Nb2RhAu2 (Immm), (001) surface, 14.3 Å film; PBEsol+DMFT; largest persistent d-electron local moment in the paramagnet 0.206 Bohr magnetons; largest unscreened (instantaneous) d-shell local moment 1.772 Bohr magnetons; effective mass enhancement 1.158